{"compound": "t-ZrO2 (001) slab in vacuum (P42/nmc, 6 cation layers)", "system": "indexed on a 3.6 × 3.6 × 5.2 Å cell, 1×2 cell, bare", "method": "r2SCAN+rVV10", "remark": "not checked against measurements", "surface stress along the cell's 5.08 Å edge (positive if tensile) [N/m]": 1.96, "surface stress perpendicular to the cell's 5.08 Å edge (positive if tensile) [N/m]": 1.97, "magnitude of the shear surface stress along the cell's 5.08 Å edge [N/m]": 5.86}